Calculated properties

LiAgO (P4/mmm, No. 123)
functional: MACE-MPA-0 (machine-learned potential)
E_form: -1.03 eV/atom

SiC3O8 (C2, No. 5)
functional: PBEsol
E_form: -1.41 eV/atom

HfZrN2 (P4/mmm)
functional: PW91
E_form: -1.79 eV/atom

ZrMoMnOs (I-4m2, No. 119)
functional: r2SCAN
remark: doubtful: it includes the strain energy of another functional's geometry
E_form: -0.04 eV/atom

ordered Si0.5Ge0.5O2 (P21, No. 4)
functional: r2SCAN
E_form: -2.39 eV/atom

Zr2FeCo3 (R-3m, No. 166)
functional: PBEsol
remark: doubtful: it includes the strain energy of another functional's geometry
E_form: -0.32 eV/atom

MgCdHg3S5 (Imm2, No. 44)
functional: LDA
E_form: -0.66 eV/atom

NiAs (Cmc21)
functional: PBEsol
E_form: -0.33 eV/atom
measured: NiAs (hexagonal, P63/mmc): formation enthalpy -72 kJ/mol (298 K)

Pt3PdGeSi3 (Pm, No. 6)
functional: MACE-MPA-0 (machine-learned potential)
E_form: -0.61 eV/atom

PbSi3C2Ge2 (P3m1, No. 156)
functional: r2SCAN
E_form: 0.22 eV/atom

V2O5 (vanadium(V) oxide) (Pbam, No. 55)
functional: RPBE
remark: doubtful: it includes the strain energy of another functional's geometry
E_form: -2.17 eV/atom
measured: V2O5 (Pmmn): formation enthalpy -1600 kJ/mol (298 K)

ordered Ge0.1Si0.9 (I-4, No. 82)
functional: PBE
E_form: 0.01 eV/atom